Computed values

Calculations on Ti13Fe3 in Amm2 with PBEsol+DMFT yield a largest instantaneous moment of a d shell of 1.740 μB.